First-principles data

At the r2SCAN+rVV10 level, SiMe2(NMe2)2 adsorbed on bare Ta(110) (coverage 0.81 per nm², intact) (remark: at best metastable, as a reacted form is lower in r2SCAN+rVV10) shows an E_def,surf of 0.59 eV, an E_def(adsorbate) of 0.88 eV, an adsorbate-slab interaction energy, excluding deformation energies of -3.24 eV and an adsorption energy contribution from nonlocal vdW correlation of -0.84 eV. At the r2SCAN+rVV10 level, AlMe2(OiPr) adsorbed on fluorinated β-Ga2O3(010), with 2.9 terminal F and 8.7 bridging F per nm² (associative (non-dissociative) adsorption at 0.73 nm⁻²) (remark: the surface is metastable, as it has a lower form; at best metastable, as a reacted form is lower in r2SCAN+rVV10; a bond of the surface opens) shows an E_def,surf of 1.83 eV, an E_def(adsorbate) of 0.89 eV, an adsorbate-slab interaction energy, excluding deformation energies of -6.08 eV and an adsorption energy contribution from nonlocal vdW correlation of -0.65 eV. According to r2SCAN+rVV10, NEt3 adsorbed on bare θ-TaN(0001), ending in Ta (associative (non-dissociative) adsorption at 1.12 nm⁻²) (remark: the surface is metastable, as it has a lower form) has an E_def,surf of 0.15 eV, an E_def(adsorbate) of 0.44 eV, an adsorbate-slab interaction energy, excluding deformation energies of -1.90 eV and an adsorption energy contribution from nonlocal vdW correlation of -0.70 eV. According to r2SCAN+rVV10, AcOH adsorbed on the bare NiAl(110) surface (associative (non-dissociative) adsorption at 1.08 nm⁻²) (remark: at best metastable, as a reacted form is lower in r2SCAN+rVV10) has an E_def,surf of 0.10 eV, an E_def(adsorbate) of 0.18 eV, an adsorbate-slab interaction energy, excluding deformation energies of -1.24 eV and an adsorption energy contribution from nonlocal vdW correlation of -0.23 eV.